clean tetragonal W2N(001) with the β-Mo2N structure, ordered monolayer of the thiol C10H5F17S (R-SH → RS* + ½ H2, R = 1H,1H,2H,2H-perfluorodecyl), molecular coverage 2.73 nm⁻², 1 per periodic cell | optB88-vdW on rev-vdW-DF2 geometries (remark: not checked against measurements; noisy by about 0.05 eV) | substrate workfunction (WF) before SAM deposition: 4.23 eV
clean Cu(100), ordered monolayer of the phosphonic acid C11H26NO3P (R-PO(OH)2 → RPO3H* + ½ H2, R = 11-aminoundecyl), molecular coverage 3.94 nm⁻², 1 per periodic cell | optB88-vdW on rev-vdW-DF2 geometries (remark: not checked against measurements; noisy by about 0.05 eV) | substrate workfunction (WF) before SAM deposition: 4.87 eV
clean Ir(111), ordered monolayer of the carboxylic acid C13H10O2 (R-COOH → RCOO* + ½ H2, R = biphenyl-4-yl), molecular coverage 4.49 nm⁻², 2 per periodic cell | rev-vdW-DF2 (remark: not checked against measurements) | substrate workfunction (WF) before SAM deposition: 5.79 eV
Ta-terminated (0001) face of θ-TaN, ordered monolayer of the phosphonic acid C12H27O3P (R-PO(OH)2 → RPO3H* + ½ H2, R = dodecyl), molecular coverage 3.36 nm⁻², 1 per periodic cell | optB88-vdW on rev-vdW-DF2 geometries (remark: not checked against measurements; noisy by about 0.05 eV) | substrate workfunction (WF) before SAM deposition: 5.26 eV